With HSE06-D3(BJ)//r²SCAN+rVV10, we obtain for the etch step (*O)3Si(OH) + H2O(g) + NH3(g) → (*O)2Si(OH)2 + *OH + NH3(g) (H2O breaking the Si-O back bond, with NH3 as the proton's relay) on a-SiO2 surface with OH coverage of 4.1 nm⁻² (initial d(Si-O) = 1.59, 1.62, 1.64, 1.65 Å at the reacting Si, 1.62 Å bond broken, cell area 1.45 nm²) (remark: not checked against measurements; a better way to the gas may need less; one patch of a glass that a learned potential made; one site of one small amorphous model; the surface is metastable, as it has a lower form) a desorption energy E_des of the volatile product of 0.81 eV.
Calculations on the etch step (*Si)2(*SiF)Si• + Br2(g) → (*Si)2(*SiF)SiBr + Br(g) (the dangling bond taking Br from Br2) on F-Si(100) surface (2×1, 1 F on each dimer atom) (simulation box with 1.18 nm² in-plane area) with RPBE//r²SCAN+rVV10 (remark: not checked against measurements; other bonds change too) yield a desorption energy E_des of the volatile product of 1.09 eV.
With HSE06-D3(BJ)//r²SCAN+rVV10 with a CCSD(T) cluster correction, we obtain for the reaction Si-H* + MoO2Cl2 → Si-MoO2Cl* + HCl (ligand exchange on a hydrogen-ended surface) on Si0.5Ge0.5 (100) (2x1, H termination, 1 H/dimer atom) (slab model with a 1.22 nm² lateral cell) (remark: not checked against measurements; one random arrangement of the alloy) an energy of desorption of the gaseous product of 0.27 eV.
Calculations on the reaction O-H* + Zr(NMe2)4 → O-Zr(NMe2)3* + HNMe2 (first ligand exchange) on monoclinic HfO2(-111) ALD starting surface with 2.3 terminal hydroxyls and 2.3 bridging hydroxyls (OH) per nm² (slab model with a 1.31 nm² lateral cell) with ωB97M-V//r²SCAN+rVV10 (remark: not checked against measurements; includes a rearrangement after desorption) yield an energy of desorption of the gaseous product of -0.03 eV.